monoclinic CdNaCsO₂ in #15 was studied in GGA-PBEsol, where its mean separation ⟨d⟩ between cesium and its 10 closest neighbors equals 3.262 Å.